Within r²SCAN-D4, Mg(fluoropyrazine)[Pt(CN)4] at +0.9% strain is found to have a magnitude of the SO2 adsorption energy of 67.3 kJ mol⁻¹, a magnitude of the CO2 adsorption energy of 38.8 kJ mol⁻¹, a ρ of 1.73 g/cm³ and a restricting pore diameter of 4.1 angstrom.